Simulation summary

Al2 Ga2 In3 P7 (R3m); DFT-PBEsol; lowest optical phonon frequency at Γ (imaginary shown as negative) 36.23 cm^-1
Co2 Nb1 V1 (P4/mmm); AM05; DOS within ~0.4 eV of E_F 1.206 states/eV per atom
Sn1 Te4 Ti1 (I-4); DFT (r2SCAN) (remark: without LO-TO splitting); highest optical phonon frequency at Γ 287 cm^-1
Al6 Co1 Cu2 Ir2 Ni1 (I4mm); hybrid DFT (HSE06); E_form -0.65 eV per atom